Calculations on Mo(PF<sub>3</sub>)(ads) on Si-terminated MoSi<sub>2</sub>(112), tetragonal phase with RPBE//rev-vdW-DF2 (remark: the same calculation in rev-vdW-DF2 missed its lab check) yield a formation energy (against Mo(s), HF(g), PH3(g) and H2(g)) of -1.68 eV.

Calculations on Mo(110) with adsorbed CH<sub>3</sub>C(CH)CH<sub>2</sub> with RPBE//rev-vdW-DF2 (remark: the same calculation in rev-vdW-DF2 missed its lab check) yield a formation energy (against CH4(g) and H2(g)) of 3.36 eV.